In2PAs (space group R3m), (11-20) surface, 8.6 Å film / HSE06 / ionization energy 5.45 eV
CoCu (space group P2/m), (001) surface, 6.1 Å film / PET-OMat-S (machine-learned potential) / E_surf 1.76 J m-2
ordered W0.75Mo0.25 (space group Cmmm, #65), (010) surface plane, thickness t = 4.5 Å / EAM (force field) / E_surf 2.46 J m-2
CaMgZn4As4 (space group P-1, #2), neutral As-on-Zn antisite defect (4-fold site), 30-atom cell, chemical potentials of the pure elements / PBEsol / defect formation energy 1.96 eV
sinoite (disilicon dinitride oxide), (110) surface plane, thickness t = 18.7 Å / PBE+D3(BJ) / ionization energy 6.47 eV
PtNiGe2 (space group P21/m), (010) surface, 5.4 Å film / PBEsol / DOS near E_F (about ±0.2 eV) 0.542 states/eV per atom
SiGe11 (space group P3m1, #156), substitutional Tl on the Si site, substituted fraction x = 1/4 / HSE06 (remark: doubtful) / net spin magnetization integrated over the cell 0.001 μ_B / maximum site-projected spin moment 0.000 μ_B
MgSc2Ga2 (space group P4/mbm, #127), substitutional Pb on the Mg site, substituted fraction x = 1/6 / PBEsol / DOS near E_F (about ±0.4 eV) 0.646 states/eV per atom
Pb4Sn2Se4TeS (space group Amm2) / MACE-MPA-0 (machine-learned potential) / highest zone-center phonon frequency of the computed cell 186.2 1/cm / mixing enthalpy with respect to I4mm Pb2SnSe2Te and I4mm Pb2SnSe2S 7.429 meV per atom
LiB2C4 (space group Cmmm), Cl substituting for B, 1 in 8 / PBE / DOS near E_F (about ±0.4 eV) 0.067 states/eV per atom
K4NiPdAs4 (space group C2/m, #12) / PET-OMat-S (machine-learned potential) / arithmetic mean of the Voigt and Reuss shear moduli 10.95 GPa / polycrystalline Young's modulus (Hill) 27.49 GPa / highest zone-center phonon frequency of the computed cell 308.3 1/cm / mixing enthalpy with respect to Cmcm K2NiAs2 and Cmcm K2PdAs2 0.389 meV per atom / ν_H 0.255 / longitudinal sound speed in the polycrystalline material 3.022 km s⁻¹
MnS (manganese(II) sulfide) (space group Fm-3m, #225) / PBEsol / net spin moment 1.91 μB per atom
Ta2NbN3 (space group Amm2, #38) / PBEsol / DOS near E_F (about ±0.4 eV) 0.082 states/eV per atom
HfVSi (space group P4/nmm, #129), (100) surface plane, thickness t = 3.6 Å / PBEsol / E_surf 2.74 J m-2
Pt2GeSi (space group Pmma), neutral Si-on-Ge antisite, 32-atom cell / PBEsol / DOS near E_F (about ±0.4 eV) 0.186 states/eV per atom
ReSTe (space group F-43m), (110) surface, 8.8 Å film / LAK / work function 4.75 eV
Ag2CuSn (space group P21/m, #11) / PBE / DOS near E_F (about ±0.2 eV) 0.247 states/eV per atom
Ti4NbReIr2 (space group R-3m, #166), neutral Re-on-Ir antisite defect, 32 atoms per supercell / LDA / DOS near E_F (about ±0.4 eV) 0.694 states/eV per atom
In2GaAlAs4 (space group Pmm2, #25), substitutional Sn on the Ga site, substituted fraction x = 1/4 / LDA / a-axis lattice constant 4.151 Å / lattice parameter b 8.283 Å / lattice parameter c 5.862 Å / average nearest-neighbor distance at the 4-coordinate dopant site 2.649 Å / ΔV/V (per-atom volumes) 2.226 %
Co (space group Fm-3m), Ni substituting for Co, 12.5% Ni / revPBE / DOS near E_F (about ±0.4 eV) 1.060 states/eV per atom / DOS spin polarization near E_F -72.85 % / net spin magnetization integrated over the cell 12.5 μ_B / maximum site-projected spin moment 1.712 μ_B
Ge2Si (space group Imma, #74), neutral Ge-on-Si antisite defect, Ge-rich case, periodic cell with 30 atoms / PET-OMat-S (machine-learned potential) / defect formation energy 0.02 eV
ordered PtS0.5Se1.5, 2D sheet / HSE03 / calculated E_g 1.88 eV
NbO (niobium monoxide) (space group Pm-3m, #221), neutral missing Nb atom, O-rich case, periodic cell with 24 atoms / PBE (remark: doubtful: it includes the strain energy of another functional's geometry) / defect formation energy -2.52 eV
AlB2-type VB2 (space group P6/mmm), Ti substituting for V, 1 in 8 / PBE / substitutional energy -0.92 eV